| crystal | symmetry | method | shear modulus [GPa] | Young's modulus [GPa] |
|---|---|---|---|---|
| KHf$_{12}$B$_{16}$Bi$_7$ | Pm, no. 6 | r²SCAN+rVV10 | 43 | 104 |
| TaNbO4 | C2/m | DFT (r2SCAN) | 64 | 172 |
| Ta$_5$C$_4$H | I4/m, no. 87 | DFT (r2SCAN) | 197 | 486 |
| V$_2$CuO$_6$ | P$\bar{1}$, no. 2 | r²SCAN+U | 30 | 74 |
| Sr$_4$NaO$_4$F | I4/m, no. 87 | DFT (PBEsol) | 47 | 116 |
| GaCd$_2$Cu$_3$ | R$\bar{3}$m, no. 166 | DFT (r2SCAN) | 57 | 147 |
| Mg$_2$ScO$_5$B | Pbam, no. 55 | DFT (r2SCAN) | 79 | 203 |
| MnCu$_5$Se$_4$ | Imma, no. 74 | DFT (r2SCAN) | 17 | 47 |
| Ca3PbSn4O12 | Pm | DFT (r2SCAN) | 85 | 217 |
| AlBeZnCuTe$_4$ | I$\bar{4}$, no. 82 | r²SCAN+rVV10 | 30 | 76 |
| KZr3N4 | R-3m | DFT (r2SCAN) | 97 | 241 |
| majindeite (Mo$_3$Mg$_2$O$_8$) | - | r²SCAN+U | 85 | 219 |
| Sn$_2$CoFe | P2/m, no. 10 | DFT (r2SCAN) | 58 | 147 |
| ZrPtO$_4$ | P$\bar{4}$2$_1$m, no. 113 | DFT (r2SCAN) | 81 | 218 |
| SnIr$_2$Te | P$\bar{6}$m2, no. 187 | DFT (r2SCAN) | 59 | 158 |
| Re$_2$Mg$_5$N$_8$ | Pm, no. 6 | DFT (r2SCAN) | 48 | 123 |
| Ti$_2$CaO$_5$ | Cmcm, no. 63 | DFT (r2SCAN) | 53 | 143 |
| YSmO$_2$Br$_2$ | Pmma, no. 51 | DFT (r2SCAN) | 23 | 56 |
| Hg$_2$Ta$_3$Sc$_2$C$_4$ | P$\bar{3}$m1, no. 164 | DFT (r2SCAN) | 69 | 180 |
| GaPtMg$_2$ | P6$_3$/mmc, no. 194 | DFT (r2SCAN) | 54 | 137 |
| B2 AuMg | Pm$\bar{3}$m, no. 221 | DFT (r2SCAN) | 33 | 90 |
| Hf$_2$KSe$_4$ | Cmcm, no. 63 | r²SCAN+rVV10 | 20 | 50 |
| Tc$_2$Ti$_{13}$Hf$_2$Ca$_{15}$O$_{48}$ | P1, no. 1 | DFT (r2SCAN) | 94 | 238 |
| Nb$_2$SrO$_3$ | I4/mmm, no. 139 | DFT (r2SCAN) | 72 | 189 |
| AlGaP$_2$ | I$\bar{4}$2d, no. 122 | DFT (r2SCAN) | 54 | 136 |
| As2Te3 | Cm | r²SCAN+rVV10 | 17 | 40 |
| AlAuCu | I4mm, no. 107 | DFT-LDA | 42 | 115 |
| KVO$_4$H$_2$ | P2$_1$, no. 4 | DFT (r2SCAN) | 8 | 22 |
| Ga$_4$MgAs$_2$S$_4$ | I$\bar{4}$2d, no. 122 | r²SCAN+rVV10 | 31 | 77 |
| Zn2SiO4-V | Imma | DFT (r2SCAN) | 75 | 198 |
| Pt$_2$RhMo$_3$ | Pmma, no. 51 | DFT (PBEsol) | 169 | 429 |
| Cu6RhO8 | P-1 | DFT (r2SCAN) | 42 | 113 |